Computed values

Compound, Symmetry, System, Theory, Remark, Result
MgCd3O4, Cmmm, "neutral Mg vacancy, 32-atom cell", PBE0-1/3, "doubtful: the moment doesn't fit the electron count, so bands are partly filled on this k-mesh", calculated width of the largest electronic gap close to E_F 1.730 eV; calculated occupied-unoccupied gap 0.000 eV; total spin moment m_s of the cell 1.5 Bohr magnetons; maximum local spin moment 0.139 Bohr magnetons
In₂AlGaO₆, "Cm, monoclinic", -, r²SCAN+D3(BJ), -, median photon energy of the optical transitions 9.781 eV; excess enthalpy over a mechanical mixture of Cmc21 InGaO₃ and Cmc21 InAlO₃ 2.537 meV per atom
YCu2Zn, Pnma, -, r²SCAN+SOC, -, V/N 16.6 Å3/atom
manganese aluminum (MnAl), "Pm3̄m, cubic", "In on the Mn site, site fraction 1/16", PBEsol, doubtful, total spin moment m_s of the cell 25.71 Bohr magnetons
Ta₄Nb₅Rh, "P4/mmm, tetragonal", -, HSE06, -, DOS within ~0.2 eV of E_F 0.917 states/eV per atom
Co₂AlSi₂(101̄0), "P3̄m1, trigonal", 6.7 Å thick film, r2SCAN, -, surface energy per unit area 2.45 J/m^2
HfZr2S3Se3, Cm, -, r²SCAN+D3(BJ), -, V/N 23.9 Å3/atom
MgLaPd2Al, P4/nmm, -, SevenNet-0 (machine-learned potential), without LO-TO splitting, maximum zone-center phonon frequency (no LO-TO splitting) 286 1/cm
CaCoF₄(101), "I4₁/a, tetragonal", 9.4 Å thick film, PBEsol, -, maximum local spin moment 2.589 Bohr magnetons
MgCd3Zn2O6, Pm, "neutral Zn-on-Cd antisite (site 2 of 3), 24-atom cell, from the pure elements", SCAN+rVV10, doubtful: it includes the strain energy of another functional's geometry, E_form -0.98 eV
Al5N2PSb2, Imm2, -, SevenNet-l3i5 (machine-learned potential), -, θ_D from elastic constants 275.5 K
IrRh₆Pd, "P4/mmm, tetragonal", -, r2SCAN, -, cell parameter a 3.813 Å; c-axis length 7.656 Å